DFT results

formula & symmetry & system & theory & nearest-neighbor distance averaged over all atoms [Å] & z$_{max}$ − z$_{min}$ of the slab's atomic positions [Å] & minimum atomic pair distance r$_{min}$ [Å] \\
\hline
IrNiCu2 & P4mm & (110) surface, 5.5 Å film & DFT-r2SCAN & 2.461 & 3.633 & 2.431 \\